Compound & Symmetry & Functional & Result \\
\hline
SrIr2In2 & I4/mmm & DFT (r2SCAN) & shear modulus of elasticity 34 GPa; modulus of elasticity 91 GPa \\
Lu10O11(SeO3)4 & P1 & DFT (r2SCAN) & r2SCAN high-frequency relative permittivity 3.68 \\
WPt & P4/mmm & DFT (r2SCAN) & ΔEf -0.16 eV per atom \\
Ba2 C1 Cu1 O5 & P4̄2₁m, No. 113 & DFT (r2SCAN) & volumetric mass density 5.59 g/cm3; ΔE vs. competing phases 20 meV/atom; cohesive energy 5.48 eV per atom \\
NiZrTa2O8 & P2 & DFT (PBE) & volumetric mass density 7.49 g/cm3; ΔE vs. competing phases 42 meV/atom; cohesive energy 6.96 eV per atom \\
cesium aluminum oxide (Cs₃AlO₃) & C2/m, No. 12 & r2SCAN+rVV10 & volumetric mass density 5.06 g/cm3; ΔE vs. competing phases -2 meV/atom; cohesive energy 4.25 eV per atom \\
sodium magnesium niobium oxide (Na₃MgNbO₅) & P1̄, No. 2 & DFT (r2SCAN) & volumetric mass density 3.97 g/cm3; ΔE vs. competing phases 84 meV/atom; cohesive energy 5.02 eV per atom \\
rubidium cobalt palladium fluoride (Rb₂CoPdF₆) & Fm3̄m, No. 225 & r2SCAN+U & atomic volume 14.9 Å^3/atom \\